DFT results

r2SCAN+rVV10 run on hydroxyl-covered wurtzite-type ZnO(0001) bearing 5.6 bridge-bonded OH groups per square nanometer, surface Zn atom (bonded to 4 O; 1.3 Å below the adsorbate-free surface's top heavy atom; one of 4 alike) beside reacted InMe3 (split into C2H6In (on O) and CH3 (on Zn)), coverage 0.92 × 10¹⁴ cm⁻² (remark: the slab has an unscreened polarization field; other products may be lower) finished: shortest Zn–O bond = 1.96 Å, longest Zn–O bond length = 2.05 Å